Be<sub>4</sub>Te<sub>5</sub>Zn (space group I-4) by r²SCAN+rVV10 -> density 5.24 g/cm³, energy above competing phases 6 meV/atom, cohesive energy 3.44 eV/atom
CrIn<sub>3</sub>Mg<sub>2</sub>S<sub>8</sub> (space group R-3m) by r²SCAN -> density 3.86 g/cm³, energy above competing phases 18 meV/atom, cohesive energy 3.77 eV/atom
NaTaWN4 (space group I-4) by r²SCAN -> density 5.92 g/cm³, energy above competing phases 81 meV/atom, cohesive energy 5.92 eV/atom
AgBi<sub>2</sub>GaO<sub>5</sub> (space group P2<sub>1</sub>) by r²SCAN+rVV10 -> density 8.38 g/cm³, energy above competing phases 63 meV/atom, cohesive energy 4.17 eV/atom
KLiO2 (space group P21/m) by r²SCAN -> density 2.42 g/cm³, energy above competing phases 16 meV/atom, cohesive energy 3.41 eV/atom
Ca<sub>2</sub>CuMo (space group Pmmn) by r²SCAN -> density 3.69 g/cm³, energy above competing phases 73 meV/atom, cohesive energy 3.41 eV/atom, states at Fermi level 0.77 per eV per atom
ScGaHfO5 (space group Pnma) by r²SCAN -> density 6.87 g/cm³, energy above competing phases 57 meV/atom, cohesive energy 6.66 eV/atom
P<sub>2</sub>PdRe (space group P-3m1) by r²SCAN+rVV10 -> density 10.15 g/cm³, energy above competing phases 319 meV/atom, cohesive energy 5.03 eV/atom, states at Fermi level 0.54 per eV per atom